{"formula": "clean Cu(111)", "case": "reaction RuO4 → RuO4* (between the inhibitors) at a full inhibitor layer of benzotriazole (bound by benzotriazole → C6H4N3* + ½ H2; 4.7 per nm²), less one molecule per cell,, A = 1.48 nm² per cell", "xc": "r2SCAN+rVV10", "remark": "not checked against measurements; the inhibitors move aside, over an unknown barrier", "reaction energy to the adsorbed products, relative to the separated reactants [eV]": -3.07}
{"formula": "gas-phase reaction Bi(NEt2)3 → Bi(NHEt)(NEt2)2 + C2H4", "xc": "transition-state theory on ωB97M(2)//PBE0-D3(BJ)", "remark": "not checked against measurements", "log10[k∞(200 °C)/s⁻¹]": -15.2, "log10[k∞(300 °C)/s⁻¹]": -10.2, "log10[k∞(400 °C)/s⁻¹]": -6.7}
{"formula": "the gas-phase reaction MoOCl4 + Si(OH)(CH3)(OSiH3)2 → MoO(OSi(CH3)(OSiH3)2)Cl3 + HCl", "case": "second reactant: a molecular model of a silanol beside a methyl; surface modeled: a low-k organosilicate", "xc": "transition-state theory with Eckart tunneling on PW6B95-D3(BJ)//ωB97X-D3(BJ)", "remark": "not checked against measurements", "log₁₀[k∞(100 °C)/(cm³ molec⁻¹ s⁻¹)]": -16.4, "log₁₀[k∞(200 °C)/(cm³ molec⁻¹ s⁻¹)]": -16.5, "log₁₀[k∞(300 °C)/(cm³ molec⁻¹ s⁻¹)]": -16.5, "log₁₀[k∞(400 °C)/(cm³ molec⁻¹ s⁻¹)]": -16.5}
{"formula": "dissociation of adsorbed SiH₃N(CH₃)₂ into adsorbed N(CH₃)₂ and SiH₃ on Si-terminated C49 TiSi₂(021) (lattice parameters a < c < b)", "xc": "rev-vdW-DF2", "remark": "the surface itself rearranges; the barrier may be too low, as DFT didn't follow the whole path", "length of the breaking N-Si bond in the transition state [Å]": 2.83, "ν‡ (magnitude of the imaginary frequency, fixed slab) [1/cm]": 48, "net Bader charge on the adsorbate in the activated complex [e]": -1.09, "ΔZPE‡ (forward) [eV]": -0.04}
{"formula": "surface reaction C₂H₅_ads → C₂H₄_ads + H_ads on NiAl(110), Al/Ni termination", "xc": "optB88-vdW//rev-vdW-DF2", "remark": "not checked against measurements", "reaction energy relative to isolated adsorbed species, without coadsorbate interactions [eV]": 0.21}
{"formula": "decomposition of adsorbed Al(N(CH₃)₂)2I to adsorbed Al(N(CH₃)₂)2 and adsorbed I on Al₃Sc(111) terminated by both Al and Sc", "xc": "optB88-vdW//rev-vdW-DF2", "remark": "this method puts whole depositions too far uphill", "reaction energy relative to isolated adsorbed species, without coadsorbate interactions [eV]": -0.11}
{"formula": "a rearranged form of bare β-Ga2O3(010), after adsorbing 5.1 HF per nm²", "case": "1.37 nm² cell", "xc": "r2SCAN+rVV10", "remark": "a rebuilt layer, which a real surface needn't reach; from a provisional projection", "mean ICOHP of the intact Ga–O back bonds before modification, for surface Ga bonded to 1 F of the added atoms [eV]": -4.67, "bond-averaged ICOHP for intact back bonds from surface Ga with 1 added F to neighboring O, after modification [eV]": -5.14}
{"formula": "O vacancy near the interface between amorphous Al₂O₃ and bixbyite In₂O₃(001), Al₂O₃ on top", "case": "1.1 Å into the amorphous Al2O3 from interface 2, total charge +1, reaction: H in the O vacancy → the vacancy + H on a nearby anion", "xc": "DFT-r2SCAN", "remark": "one path at one site in one model; an end point may not be fully relaxed; more than one step, with one saddle converged; the products have a lower arrangement; not checked against measurements", "activation energy for the reverse reaction, Ea,r [eV]": 0.89}